| crystal | system | functional | remark | result |
|---|---|---|---|---|
| H/Si(001)-(2×1) | reaction Si3H8(g) + H* → Si2H5* + SiH4(g) (exchange with a surface group; the molecule's Si atom gives one of its own H atoms to the leaving group, and takes the surface's) at a surface Si atom, A = 2.36 nm² per surface cell | r2SCAN+rVV10 | - | lower bound on ν‡ (imaginary mode, absolute value) 90 cm^-1 |
| amorphous SiO2 with 4.1 F per nm² | etch step (*O)2SiF2 + CF3(g) → (*O)SiF2(CF3) + *O• (CF3• breaking the Si-O back bond, from the Si side), at a site with one Si that starts bonded to F at 1.56, F at 1.58, O at 1.60 and O at 1.61 Å, whose 1.61 Å bond breaks, 1.45 nm² cell | r2SCAN+rVV10 | one patch of a glass that a learned potential made; one site of one small amorphous model; the surface is metastable, as it has a lower form; so low a frequency is only rough | lower bound for the imaginary wavenumber at the transition state 122 cm^-1 |
| (0001)-oriented β-Si3N4 covered by OH and NH species at respective areal densities of 6.0 and 6.0 per nm² | etch step (*N)2(*NH)Si(OH) + HF(g) → (*N)2(*NH)SiF + H2O(g) (HF replacing OH, with a neighbouring group of the surface as the proton's relay), simulation cell of 1.50 nm² | r2SCAN+rVV10 | the saddle covers only a later part of the step; the surface is metastable, as it has a lower form; so low a frequency is only rough | lower bound for the imaginary wavenumber at the transition state 128 cm^-1 |
| Si0.5Ge0.5(100)-(2×1) slab with every dimer atom bonded to a single H | etch step (*Ge)2SiF2 + HF(g) + H2O(g) → (*Ge)SiF3 + *GeH + H2O(g) (HF breaking the Si-Ge back bond, with H2O as the proton's relay; once the site has reacted with 1 HF), Si site, starting bonds (Å): F 1.60, F 1.60, Ge 2.37, Ge 2.37, cell 1.22 nm² | r2SCAN+rVV10 | one random arrangement of the alloy; the saddle covers only a later part of the step | lower bound on the imaginary-mode wavenumber of the transition state 80 cm^-1 |